A neutral O interstitial (O_i) in Hf2Zr2C3N in R-3m, no. 166 (32-atom cell) was studied in r²SCAN, where its greatest distance moved by any host atom equals 0.160 Å.